Calculated properties

HSE gives a nearest-neighbor Al_Si–Vac_Si pair in c-Si (charge -2, spin 1/2, about C2h symmetry, nucleus: Si with 4 Si at 2.34 to 2.37 Å, 2.36 Å from the atom with the most spin, mean of 4 alike) (remark: the isotropic part lacks core polarization) a ²⁹Si HFC Axx (principal value of smallest magnitude) of -0.17 MHz, a middle principal silicon-29 HFC value by magnitude of -0.69 MHz and a ²⁹Si HF tensor principal value Aii (largest in magnitude) of -8.60 MHz.
HSE predicts that interstitial C in 4H-SiC [P63mc] (4H polytype, charge -1, spin 1/2, about Cs symmetry, nucleus: Si with 4 C at 1.78 to 1.90 Å, 1.78 Å from the atom with the most spin, the lower in isotropic coupling's size of 2 such) (remark: the isotropic part lacks core polarization) has a ²⁹Si HFC Axx (principal value of smallest magnitude) of 30.7 MHz, a middle principal silicon-29 HFC value by magnitude of 30.8 MHz and a ²⁹Si HF tensor principal value Aii (largest in magnitude) of 32.2 MHz.
HSE predicts that N on O's site in alpha-quartz SiO2 [P3221] (charge +1, spin 1, about C1 symmetry, nucleus: Si with 3 O at 1.58 to 1.59 Å and 1 N at 1.81 Å, 1.81 Å from the atom with the most spin) (remark: HSE06, which gave the structure, may spread the hole too far; the isotropic part lacks core polarization) has a ²⁹Si HFC Axx (principal value of smallest magnitude) of 20.6 MHz, a middle principal silicon-29 HFC value by magnitude of 21.7 MHz and a ²⁹Si HF tensor principal value Aii (largest in magnitude) of 22.1 MHz.
HSE gives a Vac_Ge center in zincblende SiGe (an ordered alloy, charge -2, spin 1, about D2d symmetry, nucleus: Si with 3 Ge at 2.43 to 2.50 Å, with the most spin, mean of 4 alike) (remark: a lower, rearranged state exists; the state is in doubt; the isotropic part lacks core polarization) a ²⁹Si HFC Axx (principal value of smallest magnitude) of -222 MHz, a middle principal silicon-29 HFC value by magnitude of -224 MHz and a ²⁹Si HF tensor principal value Aii (largest in magnitude) of -251 MHz.
HSE predicts that a Mn_Si center in beta-Si3N4 (charge 0, spin 3/2, about Cs symmetry, nucleus: Si with 4 N at 1.72 to 1.74 Å, 3.07 Å from the atom with the most spin) (remark: the isotropic part lacks core polarization) has a ²⁹Si HFC Axx (principal value of smallest magnitude) of -1.73 MHz, a middle principal silicon-29 HFC value by magnitude of -2.28 MHz and a ²⁹Si HF tensor principal value Aii (largest in magnitude) of -3.83 MHz.
HSE gives a Cu_Si center in sinoite (Si2N2O) (charge 0, spin 3/2, about C1 symmetry, nucleus: Si with 1 O at 1.61 Å and 3 N at 1.70 to 1.75 Å, 3.11 Å from the atom with the most spin) (remark: the isotropic part lacks core polarization) a ²⁹Si HFC Axx (principal value of smallest magnitude) of 9.32 MHz, a middle principal silicon-29 HFC value by magnitude of 10.2 MHz and a ²⁹Si HF tensor principal value Aii (largest in magnitude) of 10.7 MHz.